First-principles data

| Formula | Symmetry | Case | Functional | Remark | Highest Γ-point phonon frequency [cm⁻¹] |
|---|---|---|---|---|---|
| orthorhombic Br$_{3}$CsK$_{2}$ | Immm, No. 71 | - | r²SCAN | without LO-TO splitting | 120 |
| Pb8SSe6Te | Cmmm | - | GGA-PBEsol | without LO-TO splitting | 173 |
| trigonal AlGaInP$_{3}$ | P3m1, No. 156 | +1% biaxial strain in the (0001) plane | GGA-PBEsol | without LO-TO splitting | 432 |
| trigonal ordered Sn$_{0.125}$Ge$_{0.75}$Si$_{0.125}$ | P3m1, No. 156 | at 0.5 GPa | GFN1-xTB (tight binding) | without LO-TO splitting | 314 |
| tetragonal Mo$_{3}$TaW$_{2}$ | P4/mmm, No. 123 | - | HSE06 | without LO-TO splitting | 276 |
| orthorhombic Pd$_{2}$Ta | Immm, No. 71 | -1.5% uniaxial strain along [001] | GGA-PBEsol | without LO-TO splitting | 216 |
| ZnCrO4 | P2/c | - | PET-OMAD-S (machine-learned potential) | without LO-TO splitting | 848 |
| beta-O$_{2}$Se | - | +1.6% biaxial strain in the (001) plane | r2SCAN+D3(BJ) | without LO-TO splitting | 936 |